Calculated properties

Q: What does DFT-r2SCAN give for C on Al's site next to Cl on O's site in alpha-Al2O3 (space group R-3c) (remark: a lower state of C_Al–Cl_O(+3) may be missing; C_Al–Cl_O can rearrange into a lower defect)?
A: The pairing energy (C_Al²⁺ + Cl_O¹⁺ → (C_Al-Cl_O)³⁺, > 0 is attractive) is 0.75 eV.

Q: What does r2SCAN+rVV10 with HSE06 band edges give for Dy on Y's site in Y2TeSe2 (space group Immm) (remark: 4f levels left out)?
A: The (1+/0) thermodynamic transition level above the valence band edge is 0.03 eV and the (1+/0) thermodynamic transition level below the conduction band edge is 2.10 eV.

Task: estimate the r2SCAN+rVV10 with HSE06 band edges result for an O-for-N substitution in triclinic C11H10Cu2I2N2S (space group P-1, No. 2) (crystallographic site 2i, (x, y, z) = (0.13, 0.42, 0.38)) (remark: further charges may be stable).
Answer: no. of unpaired e⁻ (charge 0) 1 and no. of unpaired e⁻ (charge -1) 0.00

Q: What does r2SCAN with HSE06 band edges give for a Sb-site vacancy in monoclinic RhSbP (space group P21/c, No. 14) (optimal growth conditions for forming the defect) (remark: further charges may be stable)?
A: The defect formation energy ΔHD,q (q = +3, EF = EV) is 3.13 eV, the defect formation energy ΔHD,q (q = 0, EF = EV) is 2.94 eV and the defect formation energy ΔHD,q (q = -1, EF = EV) is 3.48 eV.

Q: What does DFT-r2SCAN give for a (101) slab of tetragonal Bi2Ni2ZrMg (space group I-42d, No. 122) (MgBi-terminated, with Ni beneath, from the bulk band edges)?
A: The VBM depth below vacuum is 3.97 eV.

Q: What does r2SCAN+rVV10 give for a self-localized electron in triclinic C16H10Cl4O6Zn (space group P-1, No. 2)?
A: The EST is 0.80 eV, the energy level below the conduction band minimum is 2.25 eV, the lattice distortion energy is 1.45 eV and the hopping barrier is 0.54 eV.

Task: estimate the DFT-r2SCAN result for a neutral Ta-site vacancy in tetragonal TaO2 (tantalum dioxide) (space group I41/a, No. 88) (at the Ta-rich extreme).
Answer: E_form 0.85 eV

Task: estimate the DFT-r2SCAN result for a neutral Sr-site vacancy in rhombohedral Au2Sr3 (space group R-3, No. 148) (3a site (0, 0, 0), Sr-rich conditions).
Answer: E_form 0.72 eV